Computed values

crystal & case & functional & remark & result \\
\hline
InGaZnO4 with an amorphous structure & reaction Zn-O + NH3 → Zn-NH2 + H-O of one molecule with one Zn-O bond, at one 1.97 Å bond picked for a low transition state, with the attacked Zn bonded to 5 O, and the leaving O to 2 Zn, 1 Ga and 1 In at angles of 91°, 104° and 148° to the bond & r2SCAN+rVV10 & a learned potential made the glass; the attacked bond doesn't fully break & theoretical gap of the cell at Γ (in the product) 1.52 eV \\
Si40C44H60 model of a-SiC:H at 42 at% H & reaction Si-C + CH3OH → Si-OCH3 + H-C of one molecule with one Si-C bond, at a representative 1.89 Å Si–C bond, with the attacked Si coordinated by 4 C, and the leaving C by 2 H and 2 Si at 105°, 107° and 115° to that bond & PBE0-D3(BJ) on r2SCAN+rVV10 geometries & the glass is a bond-switching model & theoretical gap of the cell at Γ (before the molecule comes) 4.32 eV; theoretical gap of the cell at Γ (with the molecule beside it, before it reacts) 4.32 eV; theoretical gap of the cell at Γ (in the product) 4.11 eV \\
organosilicate glass (SiCOH) with CH3/Si = 1/3 (Si30C10O55H30 model) & reaction Si-CH3 + CH3OH → Si-OCH3 + CH4 of one molecule with one Si-CH3 bond, representative 1.83 Å Si–C bond, attacked Si with O at 1.61, 1.62, 1.64 Å and C at 1.83 Å, leaving C bonded to 3 H and 1 Si, angles to the bond 110°, 111°, 112° & PBE0-D3(BJ) on r2SCAN+rVV10 geometries & the glass is a bond-switching model & theoretical gap of the cell at Γ (before the molecule comes) 8.00 eV; theoretical gap of the cell at Γ (with the molecule beside it, before it reacts) 7.14 eV; theoretical gap of the cell at Γ (at the transition state) 7.07 eV; theoretical gap of the cell at Γ (in the product) 7.84 eV \\